Calculated properties

| Crystal | System | Theory | Remark | Surface formation energy [J/m^2] |
|---|---|---|---|---|
| CuPt-ordered In2PAs | (11-20) facet, 6.3 Å slab | WC | doubtful: it includes the strain energy of another functional's geometry | 0.66 |